DFT results

- dissociative ionization of gaseous AsH2Cl into AsH2 + Cl⁺ + 2 e⁻ by electron impact: r2SCAN-D4//ωB97X-D3(BJ) (remark: not checked against measurements) 0 K thermochemical threshold energy 16.14 eV
- amorphous indium gallium zinc oxide with an atomic ratio of In:Ga:Zn = 1:3:6, O atom (bonded to 1 Ga and 3 Zn at 1.87 to 2.43 Å), undefected host, quenched structure no. 3: r²SCAN (remark: such values missed their lab check; a learned potential made the glass) oxygen-17 quadrupolar coupling C_Q 3.50 MHz, EFG tensor asymmetry 0.22
- wurtzite Al0.75Sc0.25N with 8.33% La on the cation sublattice, (0001) film, biaxial strain ε = +1%, one quasi-random cation arrangement in an Al32Sc12La4N48 cell: GGA-PBEsol (remark: the same calculation in r2SCAN+rVV10 missed its lab check) kt² 20.3 %
- (111) planar fault of intrinsic type in a random face-centered cubic Cu0.667Zn0.333 alloy, without solute segregation: r²SCAN (remark: this method missed its lab check) stacking fault energy -9.8 mJ/m²
- diamond-cubic Ge, Ta interstitial defect, in the lowest-lying minimum on its diffusion path: r²SCAN (remark: this method missed its lab check) triply degenerate eigenvalue of the elastic dipole tensor (q = +2, E_F = E_v, > 0 for dilatation of the crystal) 8.4 eV
- GaF3(01-12) (5-fold-coordinated site), ligand transfer F* + BCl3 → Cl* + BFCl2, which hands Cl to a top Ga atom (originally bonded to 5 F), A = 2.01 nm² per surface cell: r2SCAN+rVV10 (remark: the saddle may be that of another motion) Cl-Ga separation at the saddle point (bond formed in the reaction) 2.17 Å, B-F separation at the saddle point (bond formed in the reaction) 1.37 Å, interatomic B-Cl distance in the activated complex (bond cleaved by the reaction) 3.18 Å, lower-bound estimate of the imaginary harmonic frequency at the transition state 30 cm⁻¹
- gas-phase reaction [ZnCl(NH2)]2 → 2 ZnCl(NH2): ωB97M-V//PBE0-D3(BJ) (remark: not checked against measurements) enthalpy change of dissociation at 298 K 162.1 kJ mol⁻¹, Gibbs free energy of reaction at 298 K and 1 bar 107 kJ mol⁻¹, Gibbs free energy of reaction at 500 K and 1 bar 67 kJ mol⁻¹, Gibbs free energy of reaction at 700 K and 1 bar 28 kJ mol⁻¹
- amorphous In-Ga-Zn oxide (In:Ga:Zn = 5:1:6), O atom (bonded to 2 In and 1 Ga; 3.06 Å from the defect) at interstitial H (charge +1; as a hydroxyl; nearest metals Zn at 2.2 Å, Zn at 2.5 Å, In at 2.6 Å, In at 2.7 Å and Ga at 2.9 Å): r²SCAN (remark: such values missed their lab check; a learned potential made the glass) oxygen-17 quadrupolar coupling C_Q 5.15 MHz, EFG tensor asymmetry 0.48